Simulation summary

Calculations on gaseous PtCl2(CO)2 (10 Pa in 100 Pa of N2) with unimolecular rate theory on ωB97M(2)//PBE0-D3(BJ) (remark: the same calculation in ωB97M-V missed its lab check on main-group rates) yield a log10 of an upper bound on the total one-step unimolecular decomposition rate in s⁻¹ at 100 °C of -7.2, a log10 of an upper bound on the total one-step unimolecular decomposition rate in s⁻¹ at 200 °C of -2.8, a log10 of an upper bound on the total one-step unimolecular decomposition rate in s⁻¹ at 300 °C of 0.0, a log10 of an upper bound on the total one-step unimolecular decomposition rate in s⁻¹ at 400 °C of 1.8 and a minimum possible temperature for the overall single-step unimolecular decomposition rate to reach 0.01 s⁻¹ of 225 °C.
Calculations on a pair of neutral Sr and Bi atoms in vacuum (lowest electronic state found, spin-unrestricted) with scalar-relativistic PBE0 (remark: unlike r2SCAN's) yield a net number of unpaired electrons at 0.4 Å of 5.
With optB88-vdW//rev-vdW-DF2, we obtain for the reaction cod* → cyclo[CCH2CH2CHCHCH2CH2CH]* + H* on Al-terminated θ-CuAl2(001) (cod: 1,5-cyclooctadiene) (remark: not checked against measurements) an energy of reaction with all species adsorbed separately of 0.10 eV.
Calculations on the reaction Ti(CH3CH(CH3)O)4* → Ti(CH3CH(CH3)O)3(CH3C(CH3)O)* + H* on Si-terminated C49-TiSi2(021) (axes a < c < b) with rev-vdW-DF2 yield a C-H bond length in the transition state (breaking bond) of 1.78 Å, a magnitude of the TS imaginary frequency with the slab atoms held fixed of 513 cm-1, a transition-state net Bader charge of the adsorbate of -1.10 e and a ZPE correction to the forward barrier of -0.20 eV.
With scalar-relativistic r2SCAN, we obtain for a pair of neutral C and Pb atoms in vacuum (lowest electronic state found, relative to the separate atoms) (remark: not checked against measurements; lacks spin-orbit coupling, which matters here) an interatomic potential energy U(r) at r = 1.4 Å of 7.064 eV, an interatomic potential energy U(r) at r = 1.5 Å of 3.168 eV, an interatomic potential energy U(r) at r = 1.6 Å of 0.781 eV, an interatomic potential energy U(r) at r = 1.8 Å of -2.011 eV and an interatomic potential energy U(r) at r = 2 Å of -2.926 eV.
With rev-vdW-DF2//r2SCAN+rVV10, we obtain for the reaction O-H* + Zr(NEtMe)4 → O-Zr(NEtMe)3* + HNEtMe (first ligand exchange) on hydroxylated α-Al2O3(0001), with 15.3 bridging OH per nm² (1.37 nm² cell) (remark: not checked against measurements; other bonds change too) a ΔE_rxn from the separated reactants to the separated products of -1.57 eV.
Calculations on a vacancy of Si in Si2N2O in Cmc21 (charge -1, spin 1/2, about C1 symmetry, nucleus: Si with 1 O at 1.63 Å and 3 N at 1.71 to 1.74 Å, 1.71 Å from the atom with the most spin, the lower in isotropic coupling's size of 2 such) with DFT-HSE06 (remark: this charge is never the stable one; the isotropic part lacks core polarization) yield a smallest-magnitude principal value of the ²⁹Si hyperfine tensor of 28.6 MHz, a ²⁹Si principal hyperfine coupling constant (intermediate in magnitude) of 31.8 MHz and a ²⁹Si HF tensor principal value Aii (largest in magnitude) of 32.3 MHz.
Calculations on the gas-phase dissociative electron attachment e⁻ + AlMe2(NHMe) → AlMe2⁻ + NHMe with r2SCAN-D4//ωB97X-D3(BJ) (remark: not checked against measurements) yield a thermochemical threshold at 0 K of 3.35 eV.
Calculations on Al adlayer on the Co(0001) surface (0.85 nm² cell) with RPBE//rev-vdW-DF2 (remark: not checked against measurements; lies above a mixture of thinner and denser layers in rev-vdW-DF2) yield an average formation energy per adsorbate at a coverage of 4.7 nm⁻², relative to bulk Al of -0.31 eV, an average formation energy per adsorbate at a coverage of 7.1 nm⁻², relative to bulk Al of -0.47 eV and an average formation energy per adsorbate at a coverage of 16.5 nm⁻², relative to bulk Al of -0.31 eV.
Calculations on octafluorocyclobutane adsorbed on bare rutile SnO2(110) (coverage 0.78 per nm², intact) with RPBE-D3//r2SCAN+rVV10 (remark: not checked against measurements; depends on the slab's thickness) yield an adsorbate binding energy Eb (more negative = stronger binding) of -0.25 eV.
Calculations on the band of the wag of OH2 bonded to Hf (mixed with the rock of OH2 bonded to Hf; the higher in wavenumber of 2 such; 3 modes per cell) on hydroxylated monoclinic HfO2(-111), with 2.3 terminal OH, 2.3 bridging OH and 2.3 H2O per nm² (1.3 nm² cell) with r2SCAN+rVV10 yield a contrib. of named motion to band of 48 %.
Calculations on the gas-phase reaction Ru(EtCp)(dmpd) + Si(OH)4 → Ru(OSi(OH)3)(EtCp) + Hdmpd (second reactant: a molecular model of a silanol, in a model with no Si-H; surface modeled: silica; Hdmpd: 2,4-dimethyl-1,3-pentadiene, dmpd: 2,4-dimethylpentadienyl) with transition-state theory with Eckart tunneling on ωB97M-V//ωB97X-D3(BJ) (remark: not checked against measurements; part of the path wasn't followed, so the barrier may be higher) yield a log10 of the high-pressure-limit rate constant (cm³ molecule⁻¹ s⁻¹) at 100 °C of -27.2, a log10 of the high-pressure-limit rate constant (cm³ molecule⁻¹ s⁻¹) at 200 °C of -24.1, a log10 of the high-pressure-limit rate constant (cm³ molecule⁻¹ s⁻¹) at 300 °C of -22.7 and a log10 of the high-pressure-limit rate constant (cm³ molecule⁻¹ s⁻¹) at 400 °C of -21.7.
Calculations on an O atom (bonded to 1 In and 3 Zn; 2.74 Å from the defect) at an O vacancy (charge 0; the missing O was bonded to 1 In and 3 Zn; nearest metals In at 1.2 Å, Zn at 2.0 Å, Zn at 2.4 Å, Zn at 2.8 Å and Zn at 3.3 Å) in amorphous In-Ga-Zn oxide (In:Ga:Zn = 3:1:1) with DFT-r2SCAN (remark: not checked against measurements; a learned potential made the glass; with the core hole its sign may differ) yield an O 1s binding energy shift without final-state effects, relative to the O average in the defect-free film of 0.04 eV and an initial-state oxygen 1s core-electron binding energy minus that of the same atom without the defect of 0.22 eV.
Calculations on a pair of neutral Al and Ti atoms in vacuum (lowest electronic state found, classical scattering by the repulsive part of the potential, by centre-of-mass energy) with scalar-relativistic r2SCAN (remark: not checked against measurements) yield a σm at 100 eV of 3.16 Å², a σm at 300 eV of 1.75 Å², a σm at 1000 eV of 0.766 Å² and a σm at 3000 eV of 0.340 Å².
Calculations on a Zn atom (bonded to 4 O; 2.64 Å from the defect) at interstitial H (charge -1; as a hydroxyl; nearest metals Zn at 2.6 Å, Zn at 2.7 Å, In at 2.7 Å, In at 2.9 Å and Zn at 3.4 Å) in amorphous InGaZnO4 with DFT-r2SCAN (remark: such values missed their lab check; a learned potential made the glass; it may ionize in a larger cell; metals trap two of the electrons, and in HSE06 such forms are almost never as stable as charge +1) yield a ⁶⁷Zn quadrupole coupling constant (C_Q) of -19.4 MHz and a ηQ of 0.84.
With r2SCAN+rVV10, we obtain for the reaction P-O + NH3 → P-NH2 + H-O of one molecule with one P-O bond in PSG with a 1:8 P:Si atomic ratio (modeled as Si32P4O74) (at one 1.57 Å bond picked as typical, with the attacked P bonded to 4 O, and the leaving O to 1 P and 1 Si at an angle of 134° to the bond) (remark: the glass is a bond-switching model; the highest of 2 saddles; the H passes by way of another atom; a higher saddle may lie on the way) a calculated zone-centre energy gap of the cell at the reaction's saddle point of 4.80 eV.
With DFT-HSE06, we obtain for near-interfacial V_O in an amorphous ZrO2/Al2O3 bilayer, both layers amorphous (5.4 Å into the amorphous ZrO2 from interface 1, at a site bonded to 3 Zr) (remark: one site in one model) a total spin moment in charge state +2 of 0.00 μ_B and a R_min(Zr-Zr) across the vacancy (charge +2) of 3.58 Å.
With DFT-HSE06, we obtain for N at the O position next to a native Zn interstitial in B4 zinc monoxide (charge +2, spin 1/2, about C1 symmetry, nucleus: Zn with 3 O at 1.91 to 2.00 Å and 1 N at 2.20 Å, 2.2 Å from the atom with the most spin) a quadrupole coupling constant of ⁶⁷Zn of 32.2 MHz, a quadrupolar asymmetry parameter ηQ of 0.45, a spin density integrated over the atom's Voronoi cell of 0.029 electrons, a s-orbital spin population in the atom's PAW sphere of -0.004 electrons, a p contribution to the site's PAW-sphere spin magnetisation of 0.009 electrons and an integrated d spin density inside the atomic PAW sphere of 0.022 electrons.
Calculations on the gas-phase reaction Hf(OMe)4 + H2O → Hf(OH)(OMe)3 + MeOH with ωB97M-V//PBE0-D3(BJ) (remark: not checked against measurements) yield an enthalpy change of the reaction at 298 K of 7.4 kJ/mol, a ΔG (298 K, 1 bar) of -7 kJ/mol, a ΔG (500 K, 1 bar) of -19 kJ/mol and a ΔG (700 K, 1 bar) of -32 kJ/mol.
Calculations on a Ga atom (bonded to 4 O; to 5 O without the defect; 2.41 Å from the defect) at an O vacancy holding one H (charge +1; as H on metal; the missing O was bonded to 2 Ga and 2 Zn; nearest metals Ga at 1.9 Å, Zn at 2.0 Å, Zn at 2.3 Å, Ga at 2.4 Å and Ga at 3.2 Å) in a-Ga-Zn-O (cation ratio Ga:Zn = 5:1) with HSE06 on r2SCAN geometries (remark: such values missed their lab check; a learned potential made the glass) yield a quadrupole interaction constant C_Q of the ⁷¹Ga nucleus of 27.7 MHz.
With HSE06 ΔSCF on r2SCAN geometries, we obtain for an O atom (neighbours Zn at 1.99 Å (which has 4 O), Zn at 2.01 Å (3 O), Zn at 2.05 Å (4 O), In at 2.12 Å (5 O); 2.96 Å from the defect) at an O vacancy holding one H (charge -1; as H on metal; the missing O was bonded to 4 Zn; nearest metals Zn at 1.8 Å, Zn at 1.9 Å, Zn at 2.1 Å, Zn at 2.7 Å and Zn at 3.1 Å) in a-In-Zn-O (cation ratio In:Zn = 1:5) (remark: not checked against measurements; a learned potential made the glass; it may ionize in a larger cell; metals trap two of the electrons, and in HSE06 such forms are almost never as stable as charge +1; without the cell's charged background, about 0.2 eV higher per unit of positive charge) an oxygen 1s core-level binding energy minus its mean value in the film without defects of -0.13 eV.
With scalar-relativistic r2SCAN, we obtain for a pair of neutral S and Co atoms in vacuum (lowest electronic state found, the interaction energy over the bare nuclei's repulsion) (remark: not checked against measurements) a screening function χ at an internuclear separation of 0.5 Å of 0.0672, a screening function χ at an internuclear separation of 0.6 Å of 0.0465 and a screening function χ at an internuclear separation of 0.7 Å of 0.0308.
Calculations on one H2 molecule in amorphous H12Si108 (a-Si:H, 10 at.% H) (at one cell's bottleneck, in a ring of 12 Si atoms, centred 1.46 Å from the nearest atom of the undisturbed glass, closest contact H to H 1.70 Å, at the transition state) with r2SCAN+rVV10 (remark: a learned potential made the glass; for the intact gas, which may also react with the glass) yield a guest harm. vib. freq. (highest, glass fixed) of 4310 cm-1, an ω_harm of the guest (2nd highest mode, fixed host) of 800 cm-1, an ω_harm of the guest (3rd highest mode, fixed host) of 610 cm-1, a harmonic vibrational frequency of the guest's 4th highest mode with the glass atoms frozen of 390 cm-1 and a harmonic vibrational frequency of the guest's 5th highest mode with the glass atoms frozen of 200 cm-1.
With PBEsol (partly with r2SCAN force constants) + T-matrix and Boltzmann transport, we obtain for Co on B's site in cubic BAs in F-43m (charge -1, 3 unpaired electrons, no free-carrier scattering, 1e20 defects/cm³) (remark: the same calculation in r2SCAN missed its lab check on dopants that give free carriers; leaves out scattering by the defect's spin or reorientation; from a small supercell, whose images affect the defect strongly) a phonon thermal conductivity at 300 K with the defect's mass mismatch but unchanged force constants of 302 W/mK and a κ_lat at 300 K with the defect modeled as a pure force-constant perturbation of 203 W/mK.
Calculations on the gas-phase dissociative electron attachment e⁻ + YMe → Y + CH3⁻ with r2SCAN-D4//ωB97X-D3(BJ) (remark: not checked against measurements; an atom's spin-orbit lowering may be too small) yield a thermochemical threshold at 0 K of 2.61 eV.
Calculations on a-In-Ga-O (cation ratio In:Ga = 3:1) (defect-free) with DFT-r2SCAN (remark: such values missed their lab check, which had only other elements; a learned potential made the glass) yield a mean absolute C_Q(¹¹⁵In), avg. of 4 quenched samples of 207 MHz, a minimum over 4 quenched structures of the average absolute quadrupolar coupling C_Q for ¹¹⁵In of 194 MHz, a mean absolute ¹¹⁵In quadrupolar coupling constant C_Q (maximum of 4 quenched samples) of 219 MHz and a scatter (1σ) of the mean size of the quadrupole coupling C_Q of ¹¹⁵In (over 4 quenched samples) of 12 MHz.
With PBE0-D3(BJ)//ωB97X-D3(BJ), we obtain for the gas-phase dissociative electron attachment e⁻ + MoOCl2 → MoCl2 + O⁻ (remark: not checked against measurements) a thermochemical threshold at 0 K of 5.07 eV.
Calculations on ordinary oxygen site in the vicinity of the interface of amorphous Al2O3 on amorphous In3GaZn2O8 (5.2 Å into the amorphous Al2O3 from interface 2, total charge +1, reaction: O-H → H on another O, sought towards the channel's middle) with HISS (remark: one path at one site in one model; not checked against measurements) yield an Ea,fwd of 0.13 eV, a barrier height for the reverse reaction of 0.16 eV and a ΔE = E_final − E_initial of -0.03 eV.
With DFT-r2SCAN, we obtain for an O atom (bonded to 2 In and 1 Ga; 2.78 Å from the defect) at an O vacancy holding one H (charge -1; as H on metal; the missing O was bonded to 2 In and 1 Ga; nearest metals Ga at 1.7 Å, In at 2.3 Å, In at 2.4 Å, Ga at 3.1 Å and In at 3.2 Å) in amorphous In-Ga oxide (In:Ga = 1:1) (remark: such values missed their lab check; a learned potential made the glass; metals trap two of the electrons, and in HSE06 such forms are almost never as stable as charge +1) a ¹⁷O NMR quadrupolar coupling parameter C_Q of -5.51 MHz and a ηQ of 0.86.
Calculations on Si-doped monoclinic Hf0.5Zr0.5O2 (P21/c) with 6.25% of cation sites substituted (clamped to the polar phase's (111) plane at -3% biaxial strain, in its own lowest orientation, one quasi-random Hf15Zr15Si2O64 cell) with DFT-r2SCAN (remark: not checked against measurements; the monoclinic phase is strongly distorted) yield a mean static relative permittivity at constant strain of 21.2, a static relative permittivity perpendicular to the film, strain fixed, long axis ~55° and twofold axis ~55° from the normal, normal in its acute angle of 19.6, a mean optical dielectric constant of 4.63, a smallest principal static relative permittivity, strain-clamped of 15.8, a middle eigenvalue of the static dielectric tensor at fixed strain of 20.9 and a highest principal component of the static clamped-strain permittivity of 26.9.
Calculations on Mo at the La position in hexagonal lanthanum(III) oxide in P-3m1 with DFT-r2SCAN yield a nearest-neighbour distance dNN of Mo (neighbour: O), charge -1 of 2.09 Å, a distance of the Mo atom from the lattice site, charge -1 of 0.86 Å, a nearest-neighbour distance dNN of Mo (neighbour: O), charge -2 of 2.09 Å, a distance of the Mo atom from the lattice site, charge -2 of 1.02 Å, a nearest-neighbour distance dNN of Mo (neighbour: O), charge -3 of 2.09 Å and a distance of the Mo atom from the lattice site, charge -3 of 1.10 Å.
With r2SCAN+rVV10, we obtain for an unsupported 10-cation-layer ZrO2 (110) slab cleaved from the monoclinic P21/c phase (bare) (remark: this method missed its lab check) a cation layer 1–2 spacing change vs. bulk (layer 1 at surface, avg. of both sides) of -16.3 %, a cation layer 2–3 spacing change vs. bulk (layer 1 at surface, avg. of both sides) of 7.2 %, a cation layer 3–4 spacing change vs. bulk (layer 1 at surface, avg. of both sides) of -4.7 %, a cation layer 4–5 spacing change vs. bulk (layer 1 at surface, avg. of both sides) of 2.0 % and a cation layer 5–6 spacing change vs. bulk (layer 1 at surface, avg. of both sides) of -2.0 %.